Within PBEsol, Ga substituting for Zn (Ga_Zn) (5-fold site) in Zn8Ag3Sr3 (#12) (1 of 16 replaced) is found to have an electronic density of states near the Fermi level (within about 0.4 eV) of 0.452 states/eV per atom.

AgCdCa2 (#123) was studied in LDA, where its electronic density of states near the Fermi level (within about 0.4 eV) equals 0.726 states/eV per atom.

Mg substituting for Mn (Mg_Mn) in AlB2-type MnB2 (1 of 8 replaced) was studied in PBEsol, where its electronic density of states near the Fermi level (within about 0.4 eV) equals 0.298 states/eV per atom, its spin polarisation in the vicinity of the Fermi level equals 9.69 %, its total spin moment per cell equals 3.774 μ_B and its largest on-site spin moment equals 2.393 μ_B.

Zn substituting for Mg (site 3 of 5) in Mg15Sc (P-6m2) (1 in 45) was studied in HSE06, where its electronic density of states near the Fermi level (within about 0.4 eV) equals 0.402 states/eV per atom.

A neutral Ir vacancy defect (Vac_Ir) in cubic IrK2Br6 (supercell of 36 atoms) was studied in r2SCAN, where its electronic density of states near the Fermi level (within about 0.4 eV) equals 1.090 states/eV per atom.

GaZn4Au3La2 (#115) was studied in r2SCAN-L, where its electronic density of states near the Fermi level (within about 0.4 eV) equals 0.624 states/eV per atom.

Sc5LuSe4S4 (#2) was studied in PBEsol, where its electronic density of states near the Fermi level (within about 0.4 eV) equals 0.289 states/eV per atom and its E_mix (ref. Sc3Se2S2 and Lu3Se2S2, both C2/m) equals 0.508 meV atom⁻¹.

Within r2SCAN+SOC, a neutral Bi vacancy defect (Vac_Bi) (site 2 of 2) in Bi3AsSe2 (#15) (supercell of 36 atoms) (remark: doubtful: the cells may differ in a second way, such as a distortion that only some of them made, so their differences needn't come from the stated change) is found to have an electronic density of states near the Fermi level (within about 0.4 eV) of 0.349 states/eV per atom.

PdPt3Ni6 (Pm) was studied in PBEsol, where its electronic density of states near the Fermi level (within about 0.4 eV) equals 1.482 states/eV per atom, its spin polarisation in the vicinity of the Fermi level equals -49.05 %, its largest on-site spin moment equals 0.771 μ_B and its E_mix (ref. Pt2Ni3 and Pd2Ni3, both Pm) equals -12.83 meV atom⁻¹.

ZnNi6Mn (#187) was studied in r2SCAN, where its electronic density of states near the Fermi level (within about 0.4 eV) equals 0.725 states/eV per atom, its spin polarisation in the vicinity of the Fermi level equals -48.42 % and its largest on-site spin moment equals 3.637 μ_B.

Al2Co2TaTi (#6) was studied in AM05, where its electronic density of states near the Fermi level (within about 0.4 eV) equals 0.685 states/eV per atom.

Within HISS, a neutral B interstitial in Ti2Hf2MoC5 (R-3m) (40-atom cell) is found to have an electronic density of states near the Fermi level (within about 0.4 eV) of 0.183 states/eV per atom.

keithconnite (Pd20Te7) was studied in PBEsol, where its electronic density of states near the Fermi level (within about 0.4 eV) equals 0.452 states/eV per atom.

Within r2SCAN, Zn substituting for Ga (Zn_Ga) in GaTi2N MAX phase (1 of 8 replaced) is found to have an electronic density of states near the Fermi level (within about 0.4 eV) of 0.412 states/eV per atom.

Within HSE06, a neutral Mg vacancy defect (Vac_Mg) (site 1 of 5) in BiInMg14 (#123) (supercell of 32 atoms) is found to have an electronic density of states near the Fermi level (within about 0.4 eV) of 0.340 states/eV per atom.

L12 AgPt3 was studied in HISS, where its electronic density of states near the Fermi level (within about 0.4 eV) equals 0.578 states/eV per atom.